Calculated properties

Crystal, Case, Theory, Remark, Result
Si(111) covered by 1 ML Cl (one per top Si atom), "etch step (*Si)3SiCl + Br(g) → (*Si)2SiBrCl + *Si• (Br• breaking the Si-Si back bond), cell area 1.15 nm²", RPBE//r²SCAN+rVV10, r2SCAN+rVV10 missed its lab check on barriers; semilocal DFT tends to lower or remove radicals' barriers; without the halogen atom's spin-orbit coupling, transition state energy with respect to the separated reactants 1.43 eV
BPSG dielectric containing three boron and two phosphorus atoms per 14 silicon atoms (represented by Si28B6P4O75), "reaction B-O + H2S → B-SH + H-O of one molecule with one B-O bond, lowest identified by screening such bonds", PBE0-D3(BJ) on r²SCAN+rVV10 geometries, "barely checked against measurements; the glass is a bond-switching model; probably about 0.2 eV too low, to judge by coupled cluster on molecules; the attacked bond doesn't fully break; a higher saddle may lie on the way", E_TS (vs. free gas + empty glass) 1.00 eV
hydrogenated amorphous silicon carbide (SiC:H) with 42% H (modelled as Si40C44H60), "reaction Si-C + HCl → Si-Cl + H-C of one molecule with one Si-C bond, lowest found in a search over such bonds", r²SCAN on r²SCAN+rVV10 geometries, "barely checked against measurements; the glass is a bond-switching model; probably about 0.2 eV too low, to judge by coupled cluster on molecules; the molecule may have easier ways to react", E_TS (vs. free gas + empty glass) 0.78 eV
β-Si3N4(0001) surface with 6.0 NH2 groups and 6.0 NH groups per nm², "etch step (*N)SiF3 + HCl(g) + NH3(g) → *NH + NH3(g) + SiClF3(g) (HCl breaking the last Si-N back bond, with NH3 as the proton's relay; once the site has reacted with 2 HF), in-plane cell area of 1.50 nm²", r²SCAN+rVV10, this method missed its lab check on barriers; a higher saddle may lie on the way, TS energy relative to isolated reactants -0.47 eV; backward barrier from the surface-bound products 1.06 eV
Ge(111) covered by 1 ML H (one per top Ge atom), "etch step (*Ge)SiBr3 + Br(g) → *Ge• + SiBr4(g) (Br• breaking the last Si-Ge back bond, from the Si side), cell area 1.25 nm²", rev-vdW-DF2//r²SCAN+rVV10, r2SCAN+rVV10 missed its lab check on barriers; a barrierless path may exist; its electronic state is in doubt; semilocal DFT tends to lower or remove radicals' barriers; without the halogen atom's spin-orbit coupling, transition state energy with respect to the separated reactants -0.39 eV
glassy Hf2Si2O5N2, "reaction Hf-N + H2 → Hf-H + H-N of one molecule with one Hf-N bond, site selected as typical, Hf–N distance 2.46 Å, first shell of 5 O and 3 N for the attacked Hf, 1 Si and 3 Hf for the leaving N, Hf–N–neighbor angles 94°, 94°, 127°", PBE0-D3(BJ) on r²SCAN+rVV10 geometries, "barely checked against measurements; a learned potential made the glass; probably about 0.2 eV too low, to judge by coupled cluster on molecules; the search is unsure in glasses with a metal; a higher saddle may lie on the way", E_TS (vs. free gas + empty glass) 1.99 eV; activation energy E_a from the lowest-energy pre-reaction state at the bond 1.07 eV
glassy InGaZnO4, "reaction Zn-O + H2S → Zn-SH + H-O of one molecule with one Zn-O bond, bond length 1.92 Å (representative site), attacked Zn bonded to 4 O, leaving O bonded to 1 Ga, 1 Zn and 1 In, angles to the bond 110° and 113°", PBE0-D3(BJ) on r²SCAN+rVV10 geometries, "barely checked against measurements; a learned potential made the glass; other bonds change too; probably about 0.2 eV too low, to judge by coupled cluster on molecules; the search is unsure in glasses with a metal", E_TS (vs. free gas + empty glass) 4.01 eV; activation energy E_a from the lowest-energy pre-reaction state at the bond 0.31 eV
amorphous Si4O5N2, "reaction Si-N + HCl → Si-Cl + H-N of one molecule with one Si-N bond, at one 1.62 Å bond picked for a low transition state, with the attacked Si bonded to 4 N, and the leaving N to 2 Si at an angle of 142° to the bond", rev-vdW-DF2 on r²SCAN+rVV10 geometries, "barely checked against measurements; a learned potential made the glass; probably about 0.2 eV too low, to judge by coupled cluster on molecules; the attacked bond doesn't fully break", E_TS (vs. free gas + empty glass) -0.34 eV
densified non-crystalline SiO2, "reaction Si-O + HCl → Si-Cl + H-O of one molecule with one Si-O bond, arithmetic mean across 3 typical bonds", rev-vdW-DF2 on r²SCAN+rVV10 geometries, "barely checked against measurements; the glass is a bond-switching model; probably about 0.2 eV too low, to judge by coupled cluster on molecules; at some sites the attacked bond doesn't fully break", E_TS (vs. free gas + empty glass) 2.34 eV; activation energy E_a from the lowest-energy pre-reaction state at the bond 1.16 eV
organosilicate glass (SiCOH) with 25% of the bridging O atoms replaced by CH2 (Si32C16O48H32 supercell), "reaction Si-C + CH3OH → Si-OCH3 + H-C of one molecule with one Si-C bond, lowest identified by screening such bonds", rev-vdW-DF2 on r²SCAN+rVV10 geometries, "barely checked against measurements; the glass is a bond-switching model; probably about 0.2 eV too low, to judge by coupled cluster on molecules", E_TS (vs. free gas + empty glass) 1.28 eV
glassy La2Si2O7, "reaction La-O + NH3 → La-NH2 + H-O of one molecule with one La-O bond, arithmetic mean across 3 typical bonds", PBE0-D3(BJ) on r²SCAN+rVV10 geometries, "barely checked against measurements; a learned potential made the glass; probably about 0.2 eV too low, to judge by coupled cluster on molecules; the search is unsure in glasses with a metal; at some sites the attacked bond doesn't fully break; a higher saddle may lie on the way; at some sites it includes a lasting rearrangement of the glass; at some sites a higher saddle may lie on the way", E_TS (vs. free gas + empty glass) 1.58 eV
a-Si:H with 10 at.% H (H12Si108 model), "reaction Si-H + HCl → Si-Cl + H2 of one molecule with one Si-H bond, lowest identified by screening such bonds", r²SCAN on r²SCAN+rVV10 geometries, "barely checked against measurements; a learned potential made the glass; some cells of the glass have a lower form; probably about 0.2 eV too low, to judge by coupled cluster on molecules; a higher saddle may lie on the way", E_TS (vs. free gas + empty glass) 0.89 eV